cubic InLiPd2 (Fm-3m, cubic) by rMS-RPBEl → energy of formation -0.59 eV/atom
orthorhombic Hg5Se5TeZn (Pmm2, orthorhombic) by r2SCAN → energy of formation -0.30 eV/atom
tetragonal AsSU (I4/mmm, tetragonal) by N12 → energy of formation -1.18 eV/atom
triclinic As2In5P2Sb (P1, triclinic), P1 ordering, 44% unlike pairs by PBEsol → energy of formation -0.17 eV/atom
Ba2MgF6 (I4/mmm) by PET-MAD-S 1.6 (machine-learned potential) → energy of formation -4.11 eV/atom
tetragonal Mn4PbSe2Te3 (I-4m2, tetragonal) by AM05 (remark: doubtful: it includes the strain energy of another functional's geometry) → energy of formation 0.11 eV/atom
tetragonal As2Co2Lu (I4/mmm, tetragonal) by WC → energy of formation -0.67 eV/atom
cubic Cu2F4Li (Fd-3m, cubic) by SevenNet-l3i5 (machine-learned potential) → energy of formation -1.79 eV/atom
HfAu4Cd (C2/m) by GAM → energy of formation -0.19 eV/atom
rhombohedral ordered Hg0.25Mg0.75S (R3m, rhombohedral) by AM05 (remark: doubtful: it includes the strain energy of another functional's geometry) → energy of formation -1.04 eV/atom
Hf4SnS9Se (P3m1) by SCAN (remark: doubtful: it includes the strain energy of another functional's geometry) → energy of formation -1.49 eV/atom
Hf8FeCoZn2 (I4/mmm) by LDA (remark: doubtful: it includes the strain energy of another functional's geometry) → energy of formation -0.22 eV/atom
LiIn2AsS2 (I-4m2) by r2SCAN → energy of formation -0.87 eV/atom
CaH2 (Fm-3m) by PET-MAD-S 1.6 (machine-learned potential) → energy of formation -0.64 eV/atom; vs experimental value: CaH2 (orthorhombic, C29 type, Pnma): formation enthalpy = -45.1 kcal/mol
tetragonal Cu2PdSi (P4/mmm, tetragonal) by RPA@r2SCAN → energy of formation -0.19 eV/atom
NaTi2O4 (Fd-3m) by SevenNet-l3i5 (machine-learned potential) → energy of formation -2.75 eV/atom
monoclinic C3V2W2 (C2/m, monoclinic) by r2SCAN → energy of formation -0.33 eV/atom
SrCdTi2N4 (P4mm) by WC (remark: doubtful: it includes the strain energy of another functional's geometry) → energy of formation -1.32 eV/atom
rhombohedral Cl6PbRa (R-3, rhombohedral) by MS1 → energy of formation -1.38 eV/atom
CaNi2AlSi (I-4m2) by RPA@r2SCAN → energy of formation -0.40 eV/atom
Cu4MnSi2S7 (C2) by WC (remark: doubtful: it includes the strain energy of another functional's geometry) → energy of formation -0.52 eV/atom
orthorhombic In2Ir2MgNiZr3 (Amm2, orthorhombic) by SOGGA → energy of formation -0.57 eV/atom
Ta2Ir5RuC4 (I4/mmm) by HSE06 → energy of formation 0.76 eV/atom
orthorhombic AlHf2 (Cmcm, orthorhombic) by r2SCAN → energy of formation -0.26 eV/atom
tetragonal BaO2Pb (P4/mmm, tetragonal) by LDA → energy of formation -2.10 eV/atom
cubic GeRh2Ti (Fm-3m, cubic) by PBEsol → energy of formation -0.69 eV/atom
VCu3 (Pm-3m) by PBEsol → energy of formation 0.26 eV/atom
Zr6RuCd2 (P-62m) by HSE06 → energy of formation -0.18 eV/atom
monoclinic BrFO2 (Cc, monoclinic) by LDA (remark: doubtful: it includes the strain energy of another functional's geometry) → energy of formation -0.36 eV/atom
tetragonal Fe6GeRu (P4/mmm, tetragonal) by PET-OMat-S (machine-learned potential) → energy of formation 0.02 eV/atom
monoclinic Hf3S5Se5Ti2 (Cm, monoclinic) by r2SCAN+D3(BJ) → energy of formation -1.59 eV/atom
hexagonal B2Os3Y (P6/mmm, hexagonal) by r2SCAN+SOC → energy of formation -0.37 eV/atom